At the PBEsol on HSE06 geometries level, the Fe-As pair (Fe_Ga–As_N) in wurtzite GaN (charge +2, spin 5/2, about Cs symmetry, nucleus: Ga with 4 N at 1.91 to 1.98 Å, 2.78 Å from the atom with the most spin) (remark: a state with opposed spins is lower; not HSE06's ground state; not a gapped ground state in this method; the sign means little, as η is near 1) shows a ⁶⁹Ga quadrupole coupling constant of -17.2 MHz.